Rb2Li2ThO4 (C2/m) | rMS-RPBEl | cell volume per atom: 17.0 Å³/atom
Ca2ZnAl6 (C2/m) | r2SCAN | cell volume per atom: 20.0 Å³/atom
Sr3SSe2 (P-3m1) | HISS | cell volume per atom: 29.5 Å³/atom
Cu2PbTe3 (Imm2) | SOGGA | cell volume per atom: 28.5 Å³/atom
VNiSi (P63/mmc) | r2SCAN | cell volume per atom: 11.8 Å³/atom
AlB2PAs2 (Imm2), [010] axis strained uniaxially by -1% | r2SCAN | cell volume per atom: 15.7 Å³/atom
Cu2SiTe2S (Cm) | BEEF-vdW | cell volume per atom: 24.0 Å³/atom
Ag4Al3 (Immm) | HSE06 | cell volume per atom: 16.6 Å³/atom